First-principles data

[RPBE] S solute at the Σ9 (114)[1-10] STGB in bcc W, 1.17 solute atoms/nm² (remark: the same calculation in r2SCAN missed its lab check): segregation energy from its most stable site in bulk W (negative if bound) (most stable site) = -3.22 eV